DFT results

Compound & Symmetry & Case & Method & Remark & Result \\
\hline
amorphous-phase InGaZnO$_{4}$ & - & O atom (neighbours Ga at 1.84 Å (which has 4 O), Ga at 1.90 Å (4 O), In at 2.24 Å (4 O); 3.72 Å from the defect) at an O vacancy holding one H (charge 0; as H on metal; the missing O was bonded to 3 In and 1 Zn; nearest metals Zn at 1.8 Å, In at 1.9 Å, In at 2.3 Å, In at 2.3 Å and Ga at 3.5 Å) & LAK on r²SCAN geometries & a learned potential made the glass; it may ionize in a larger cell; this form is never the stable one in HSE06 & net s spin on the atom (in its PAW sphere) 0.007 electrons; net p spin on the atom (in its PAW sphere) 0.031 electrons \\
monoclinic gallia & - & pair made of a Ge dopant on a Ga site and a Fe dopant on a Ga site, charge 0, spin 2, on the Ga site with 4 O at a mean 1.84 Å and the Ga site with 6 O at a mean 2.00 Å, about C1 symmetry, nucleus: Fe with 6 O at 2.00 to 2.20 Å, part of the defect and with the most spin & r²SCAN on HSE06 geometries & transition-metal guests' couplings missed their lab check; the orbital term is left out, and may be large & isotropic ⁵⁷Fe hyperfine coupling a -18.1 MHz; axial ⁵⁷Fe hyperfine coupling b (A∥ = a + 2b) 5.21 MHz \\
monoclinic BiSbTe$_{3}$ & P2/m, #10 & La dopant on a Sb site, atomically ordered alloy & DD-RSH-CAM & - & distance from the La atom to its nearest neighbour, Te (charge 0) 3.20 Å; displacement of the La atom from the lattice site (charge 0) 0.04 Å \\
the gas-phase protolysis In(OH)2Cl + H2O → In(OH)3 + HCl & - & - & collision-limit rate theory on PW6B95-D3(BJ)//ωB97X-D3(BJ) & the same calculation in ωB97M-V missed its lab check on rates; no saddle was found, and the real rate may be far lower & log10 of an upper bound on the rate constant in cm³ molecule⁻¹ s⁻¹ (100 °C, high-pressure limit) -21.9; log10 of an upper bound on the rate constant in cm³ molecule⁻¹ s⁻¹ (200 °C, high-pressure limit) -19.3; log10 of an upper bound on the rate constant in cm³ molecule⁻¹ s⁻¹ (300 °C, high-pressure limit) -17.5; log10 of an upper bound on the rate constant in cm³ molecule⁻¹ s⁻¹ (400 °C, high-pressure limit) -16.3 \\
amorphous ternary oxide containing indium and zinc in a mole ratio of 1 to 2 & - & Zn atom (bonded to 5 O at 1.99 to 2.21 Å), melt-quench model no. 7, without defects & r²SCAN & such values missed their lab check; a learned potential made the glass & quadrupole coupling C_Q of ⁶⁷Zn 11.7 MHz; field-gradient asymmetry η 0.14 \\
nitrogen on the oxygen site near the interface of a-HfO$_{2}$ on a-InGa$_{3}$Zn$_{2}$O$_{8}$ & - & 1.5 Å into the amorphous InGa3Zn2O8 from interface 1, at a site bonded to 2 Ga + 1 Hf, Fermi level at the VBM of amorphous InGa3Zn2O8, against N2 molecules and O2 molecules & r²SCAN & one site in one model; a nearby site is lower; a lower state of another sort isn't counted; includes a wider rearrangement of the stack; not converged with the cell's size; an unsure charge correction; not checked against measurements & formation energy (charge +3) -0.83 eV \\
tetragonal strontium titanium oxide & - & Ru dopant on a Ti site, charge 0, spin 1, about C1 symmetry, nucleus: O with 1 Ru at 1.94 Å, 1 Ti at 1.99 Å and 2 Sr at 2.68 to 2.69 Å, 1.94 Å from the atom with the most spin & DD-PBE0 on HSE06 geometries & some of the distortion may be the host's own & isotropic ¹⁷O hyperfine coupling a -2.95 MHz; axial ¹⁷O hyperfine coupling b (A∥ = a + 2b) 5.88 MHz; quadrupole coupling eQVzz/h of ¹⁷O -3.24 MHz; net spin on the atom (in its Voronoi cell) 0.148 electrons \\
dissociation step SiH$_{3}$SiH$_{2}$(a) → SiH$_{3}$(a) + SiH$_{2}$(a) on the Si-terminated Mo$_{3}$Si(110) slab with extra Si preadsorbed at an areal density of 14.8 nm⁻² & - & surface cell area 1.35 nm² & r²SCAN+rVV10//rev-vdW-DF2 & the same calculation in rev-vdW-DF2 missed its lab check on clean surfaces' barriers; the surface itself rearranges; an adsorbed state may be short-lived; the layer has a lower arrangement that the search missed & reverse activation barrier from the separately adsorbed products 1.43 eV \\